Computed values

crystal & system & method & remark & result \\
\hline
HCOOH* → HCOO* + H* on Ir(111) already carrying 7.8 × 10¹⁴ CO/cm² & 1.03 nm² of surface per periodic cell & harmonic transition-state theory on RPBE//rev-vdW-DF2 & the layer rearranges into a higher form than its reference, and a lower one may exist & 300 °C reverse rate constant per site at unit coverages, log10(k/s⁻¹) 7.3 \\
the reaction Si2H6* → SiH3SiH2* + H* on Ni/Si-terminated NiSi(111) precovered with 0.6 iPr-dad per nm² & 1.54 nm² cell, iPr-dad: 1,4-diisopropyl-1,4-diazabutadiene & harmonic transition-state theory on RPBE//rev-vdW-DF2 & - & 300 °C reverse rate constant per site at unit coverages, log10(k/s⁻¹) 0.2; base-10 logarithm of the reaction probability per incident gas molecule at 300 °C, if not blocked by the layer -7.8 \\
elementary step H2* → 2H* on Ru(10-15) in the presence of 2.4 acac* per nm² & 1.69 nm² cell, acac: acetylacetonate & harmonic transition-state theory on rev-vdW-DF2 & this method missed its lab check on clean surfaces' barriers & 300 °C reverse rate constant per site at unit coverages, log10(k/s⁻¹) 8.0; base-10 logarithm of the reaction probability per incident gas molecule at 300 °C, if not blocked by the layer 0.0 \\
reaction Rh(MeCp)* + O* → Rh* + cyclo[C(CH3)(O)CHCHCHCH]* on Rh(100) & - & harmonic transition-state theory on r²SCAN+rVV10//rev-vdW-DF2 & the same calculation in rev-vdW-DF2 missed its lab check on barriers; the saddle is only one stage's, and another may be higher; DFT didn't follow the whole path & 300 °C reverse rate constant per site at unit coverages, log10(k/s⁻¹) 1.9 \\
MoSi2(10-11) surface reaction SiClI3* → SiI3* + Cl* (hexagonal crystal structure, Si-terminated slab) & - & harmonic transition-state theory on rev-vdW-DF2 & this method missed its lab check on barriers; the surface itself rearranges; an adsorbate has partly split & 300 °C reverse rate constant per site at unit coverages, log10(k/s⁻¹) -6.9 \\
reaction Al(EtCp)(CH3)2* → Al(CH3)2* + (EtCp)* on Al-terminated NiAl(100) & - & harmonic transition-state theory on r²SCAN+rVV10//rev-vdW-DF2 & the same calculation in rev-vdW-DF2 missed its lab check on barriers; no saddle, as the path falls straight to the products & 300 °C reverse rate constant per site at unit coverages, log10(k/s⁻¹) 5.6; common logarithm of the reaction probability per molecule striking the surface from the gas at 300 °C 0.0 \\
the reaction Cu(hfac)(cod)* → Cu(cyclo[CH2CH2CHCHCH2CHCHCH])(hfac)* + H* on Al/Cu-terminated θ-CuAl2(101) & cod: 1,5-cyclooctadiene, hfac: hexafluoroacetylacetonate & harmonic transition-state theory on r²SCAN+rVV10//rev-vdW-DF2 & the same calculation in rev-vdW-DF2 missed its lab check on barriers; a bond is so stretched that an adsorbate may be little more than its pieces; it probably has a faster way to split; further bonds break past the saddle & 300 °C reverse rate constant per site at unit coverages, log10(k/s⁻¹) 1.0 \\
loss of one H atom from adsorbed AlH3Cl to the Mo(110) surface, leaving AlH2Cl* and H* & - & harmonic transition-state theory on optB88-vdW//rev-vdW-DF2 & the same calculation in rev-vdW-DF2 missed its lab check on barriers; the path may not begin at the reactant's pose; no saddle was found on the path & 300 °C reverse rate constant per site at unit coverages, log10(k/s⁻¹) 7.3 \\
SiH2Cl2* → SiH2Cl* + Cl* on Si-terminated PtSi(011) (b < a < c) with 15.8 Si nm⁻² preadsorbed & 1.58 nm² of surface per periodic cell & harmonic transition-state theory on RPBE//rev-vdW-DF2 & the surface itself rearranges; the layer rearranges into a lower form than its reference; the search may have missed a lower arrangement of the layer & 300 °C reverse rate constant per site at unit coverages, log10(k/s⁻¹) -3.1 \\
TaCl* dissociation to Ta* + Cl* on Al-precovered (17.2 nm⁻²) Al-terminated Al3Ta(110) & 1.4 nm² of surface per periodic cell & harmonic transition-state theory on r²SCAN+rVV10//rev-vdW-DF2 & the same calculation in rev-vdW-DF2 missed its lab check on clean surfaces' barriers; the surface itself rearranges; an adsorbed state may be short-lived; a lower path, on which other bonds change too, may exist & 300 °C reverse rate constant per site at unit coverages, log10(k/s⁻¹) 13.1 \\
reaction Si2H6* → SiH3SiH2* + H* on Si-terminated IrSi(011) (axes b < a < c) precovered with 2.5 CH2CHCH2 per nm² & 1.57 nm² of surface per periodic cell & harmonic transition-state theory on rev-vdW-DF2 & this method missed its lab check on clean surfaces' barriers; the saddle has no imaginary mode on a rigid slab; the saddle is mainly another motion than the bond's breaking & 300 °C reverse rate constant per site at unit coverages, log10(k/s⁻¹) -5.8; base-10 logarithm of the reaction probability per incident gas molecule at 300 °C, if not blocked by the layer -2.5 \\